When Zr4PbCdC2 (P-6m2) is calculated with PBEsol, the near-Fermi-level density of states (DOS, window half-width ≈ 0.2 eV) is 0.503 states/eV per atom.

When Zn3HfRh8 (#156) is calculated with PBEsol, the ΔHf is -0.13 eV/atom.